Q: What does LAK on r²SCAN geometries give for an In atom (bonded to 4 O at 1.99 to 2.14 Å) in amorphous InGaZnO4 with a low mass density of 5.24 g cm⁻³ (quenched sample no. 3, free of defects) (remark: such values missed their lab check, which had only other elements; a learned potential made the glass)?
A: The indium-115 quadrupolar coupling C_Q is -291 MHz.